First-principles data

| compound | symmetry | system | theory | result |
|---|---|---|---|---|
| Rh4AgCu | Amm2 | - | r²SCAN | θ_D from the mean sound velocity 330.0 K |
| Ca2LaInS4 | P2/m | under biaxial strain of +2.4% in the (001) plane, other dimensions fixed | HSE | calculated smallest valence-to-conduction band gap at the same k-point 1.366 eV |
| Co2RuSi2 | R3m | at the lattice parameters of Co2NiSi2 | r²SCAN | density of states within about 0.2 eV of the Fermi energy 0.376 states/eV per atom; electron spin polarization in an energy window around E_F -16.78 %; maximum site-projected spin moment 0.869 μB |
| Y2Pt5P2 | P4/mmm | - | r²SCAN | volume per atom 16.9 Å^3/atom |